First-principles data

formula & space group & case & theory & remark & result \\
\hline
Ag2GaAlO4 & P-3m1 & Si on Al's site & HSE06 & - & (+/0) defect level above the top of the valence band 2.37 eV; (+/0) defect level below the bottom of the conduction band 0.06 eV \\
(10-1)-oriented SrC2-II surface & C2/c & terminated by C over Sr, from the bulk band edges & r2SCAN & - & electron affinity (EA) 2.69 eV \\
OsTe2 & Pnnm & Os vacancy & r2SCAN with HSE06 band edges & further charges may be stable & (0/-) defect level above the top of the valence band 0.49 eV; (0/-) defect level below the bottom of the conduction band 0.64 eV; (-/2-) defect level above the top of the valence band 0.69 eV; (-/2-) defect level below the bottom of the conduction band 0.43 eV \\
Bi3In5S12 & C2/m & interstitial In, in the growth that favours it most & r2SCAN with HSE06 band edges & further charges may be stable & formation energy (charge +3, Fermi level at VBM) -3.28 eV; formation energy (charge +2, Fermi level at VBM) -2.06 eV; formation energy (charge +1, Fermi level at VBM) -0.93 eV \\
Al0.208In1.792O3 & R-3c & random mixed crystal & HSE06 & - & theoretical Eg^SOC 2.83 eV \\
Y6GaTe5 & C2/m & (131) surface, ending in Y over Y4GaTe5 & r2SCAN+rVV10 & - & surface energy 0.69 J m-2 \\
(011)-oriented Cs2MnSnTe4 surface & Fddd & terminated by Cs over Te, from the bulk band edges & HSE06 & - & VBM depth below vacuum 4.38 eV \\
(100)-oriented B1 YN surface & - & terminated by YN over YN, from the bulk band edges & r2SCAN & - & VBM depth below vacuum 3.41 eV \\
(0001)-oriented Zr5C4O surface & R-3m & terminated by Zr over C and, on the other side, terminated by O over Zr & r2SCAN & - & average surface energy 1.58 J m-2; average isotropic surface stress (positive = tensile) -0.2 N/m \\
(111)-oriented Ba2PtHfO6 surface & Fm-3m & terminated by half a layer of Pt over BaO3, from the bulk band edges & r2SCAN & - & electron affinity (EA) 2.30 eV \\
La3YAl8 & P3m1 & (10-11) surface, ending in half a plane of La over LaAl & r2SCAN & - & work function 2.91 eV \\
Rb2Se2 & P-62m & N_Se center, Wyckoff 2e, x = 0, y = 0, z = 0.3 & r2SCAN+rVV10 with HSE06 band edges & - & (+/0) defect level above the top of the valence band 0.93 eV; (+/0) defect level below the bottom of the conduction band 0.95 eV \\